AgInC4N4 (P-43m)
functional: HSE06
computed direct band gap: 5.805 eV

PbBiO2F (P2_1/m), uniaxial strain ε = -1.5% along [001]
functional: EV93
computed direct band gap: 2.756 eV

SrMgZnN2 (I4mm)
functional: HSE12s
computed direct band gap: 1.109 eV

ZnAlBO4 (I-4)
functional: B1WC
computed direct band gap: 6.082 eV

Ba2SrSO6 (Fm-3m)
functional: DD-r²SCANH
computed direct band gap: 6.669 eV

KMgAgTe2 (I-4m2)
functional: LC-ωPBE
computed direct band gap: 6.729 eV

MgLa2SnO6 (R-3), uniaxial strain ε = +0.8% along [0001]
functional: PBEsol+D3(BJ)
computed direct band gap: 4.324 eV

Be4Se3O (P-43m), uniaxial strain ε = +1% along [110]
functional: HSE06
computed direct band gap: 2.587 eV